DFT results

compound, symmetry, functional, result
monoclinic BaAlBO4, Cm, HSE06, "calculated smallest direct band-gap energy Eg,dir 6.10 eV"
monoclinic Cd2ZnSe3, Cc, "derived from AMSET without the carriers' screening of phonons (r2SCAN's bands fitted to HSE06's, with spin-orbit coupling), and from the phonons' Boltzmann equation (r2SCAN+rVV10)", peak p-type ZT at 600 K with the lattice thermal conductivity scaled from 300 K 0.247
VMo2O6, P42/mnm, HSE06, magnetic moment per atom 0.00 Bohr magnetons per atom
orthorhombic PdS2, Pbca, the Bethe-Salpeter equation for an X-ray absorption spectrum (on r2SCAN's bands), BSE-calculated cross-section σ at the first peak of the sulfur K-edge NEXAFS spectrum 0.54 Mb